Computed values

With r2SCAN+rVV10, we obtain for wurtzite ZnO with 8.33% Ca on the cation sublattice ((0001) growth plane, +1% biaxial strain, disorder represented by a single quasi-random Zn44Ca4O48 supercell) an effective coordination number of Zn of 4.0, a mean bond length of Zn of 1.977 Å, an effective coordination number of Ca of 4.1, a mean bond length of Ca of 2.211 Å, an effective coordination number of O of 3.9 and a mean bond length of O of 1.986 Å.
Calculations on surface-bound MoO2Cl on silicon-terminated tetragonal MoSi2(112) with RPBE//rev-vdW-DF2 (remark: the same calculation in rev-vdW-DF2 missed its lab check; the surface itself rearranges) yield an adsorption energy (negative if bound) of -3.54 eV and a formation energy (against Mo(s), HCl(g), H2O(g) and H2(g)) of -2.24 eV.
Calculations on a substitutional nitrogen impurity at the oxygen site paired with an oxygen vacancy defect in wurtzite ZnO (charge -1, atom: O with 4 Zn at 1.96 to 2.03 Å, 3.2 Å from the defect) with PBEsol ΔSCF on r2SCAN geometries (remark: such values missed their lab check) yield a core-level O 1s binding-energy shift (relative to the perfect crystal) of -0.58 eV.
With B3LYP-D4/C-PCM, we obtain for Si(CH3)(OH)2-OH(aq) (starting structure, before any attack on the bond at the dash) a Si-O distance (bond to the leaving group) of 1.651 Å.
Calculations on a substitutional carbon impurity at the oxygen site in monoclinic Ga2O3 (S = 1/2 center of charge +1 and roughly Cs symmetry, on the O site coordinated by 3 Ga at 1.87 Å on average) with PBEsol on HSE06 geometries (remark: this charge is never the stable one) yield a net spin on all the C atoms of 0.54 electrons, a net spin on all the Ga atoms of 0.12 electrons and a net spin on all the O atoms of 0.33 electrons.
With transition-state theory on rev-vdW-DF2//r2SCAN+rVV10, we obtain for the reaction SiMe3(NMe2) → SiMe3* + NMe2* (opening one of the surface's Si-Si bonds; SiMe3(NMe2) = (dimethylamino)trimethylsilane) on Si(100)-(2×1) with two H per dimer, one on each dimer atom (A = 1.18 nm², P = 10 Pa) (remark: this method missed its lab check on sticking probabilities; with estimated vibrations) a log10 of the rate constant of the reaction from the adsorbed state in s⁻¹ (250 °C) of -9.0.
With PBEsol, we obtain for a 6-atom Au cluster on bare monoclinic HfO2(-111) (unreacted with the surface) (remark: the same calculation in r2SCAN+rVV10 missed its lab check; rests on an intact structure that is metastable against reacting with the surface; the flat form isn't level) an energy of the heaped or upright form less the flat-lying form of -0.23 eV.
With r2SCAN on r2SCAN+rVV10 geometries, we obtain for a Hf atom (in C9H24HfN3; bonded to 3 N, and to 2 O of the surface) of the adsorbed product of the step O-H* + Hf(NEtMe)4 → O-Hf(NEtMe)3* + HNEtMe on hydroxylated bixbyite In2O3(111), with 3.4 bridging OH per nm² (coverage 0.56 per nm²) (remark: the product may have lower forms) a Bader charge of Hf (ground state) of 2.43 e, a Bader charge of Hf (with the core hole, counting its charge) of 2.48 e and an adsorbate's gain of Bader electrons with the core hole (which overstates the charge transfer) of 0.39.
With PBEsol ΔSCF on r2SCAN+rVV10 geometries, we obtain for a surface Ru atom (bonded to 9 Ru, and to As of the adsorbate; 1.2 Å below the adsorbate-free surface's top heavy atom) beside intact adsorbed AsH3 on Ru(0001), with a quarter layer of O in hcp hollows (2×2) (coverage 0.99 per nm²) (remark: its lab check passed, but had no case like this; at best metastable, as a reacted form is lower) a core-level Ru 3d5/2 binding energy (from the Fermi level, calibrated to one measured line) of 279.66 eV and a core-level Ru 3d5/2 binding-energy shift (relative to the substrate's own line) of -0.33 eV.
Calculations on an antiparallel-stacked SnS2 bilayer in the AbC AcB configuration (under -4% biaxial strain, stacking listed bottom to top, anions in uppercase) with rev-vdW-DF2 (remark: not checked against measurements) yield an electrostatic potential step (vacuum above minus below) of 5.3 mV, an interlayer shear mode of rigid layers of 18.3 cm-1, an interlayer breathing mode of rigid layers of 32.3 cm-1 and a mean electrostatic potential at the upper layer's atoms minus the lower's of 7.0 mV.
With LAK on r2SCAN geometries, we obtain for a Zn atom (bonded to 4 O; 2.51 Å from the defect) at interstitial H (charge -1; as a hydroxyl; nearest metals Zn at 2.4 Å, Zn at 2.5 Å, Zn at 2.5 Å, Zn at 2.5 Å and Zn at 2.6 Å) in amorphous In-Zn oxide (In:Zn = 1:5) (remark: such values missed their lab check; a learned potential made the glass; it may ionize in a larger cell; metals trap two of the electrons, and in HSE06 such forms are almost never as stable as charge +1) a quadrupole coupling C_Q of ⁶⁷Zn of -22.7 MHz.
Calculations on Mo((CH3)3CN)2(CH3)Cl adsorbed on Mo(110) with rev-vdW-DF2 (remark: this method missed its lab check; a ligand is bound by another atom than usual) yield a formation energy (against Mo(s), CH4(g), NH3(g), HCl(g) and H2(g)) of 1.85 eV.